Computed values

Formula	System	Theory	Remark	Energy difference between substitutional C and the most stable state of C there [eV]	Excess energy of C on an interstitial site over the most favorable C configuration there [eV]
C transport along the Σ9 (221) symmetric [1-10]-tilt grain boundary in face-centered cubic Rh	-	r2SCAN	this method missed its lab check	1.27	0.00
C migration along the Σ5 (310)[001] symmetric tilt grain boundary in fcc Ag	-	PBEsol	the same calculation in r2SCAN missed its lab check	0.86	0.00
diffusion of C in bulk bcc Mo	-	RPBE	the same calculation in r2SCAN missed its lab check	1.24	0.00
C diffusion along the coincidence interface of Rh(111) with O-terminated α-quartz SiO2(0001)	coincidence-site match of 13:4 surface cells, θ = 13.9°, SiO2 strain -1.5%, -1.5%	RPBE	the same calculation in r2SCAN missed its lab check; an idealized interface	0.55	0.00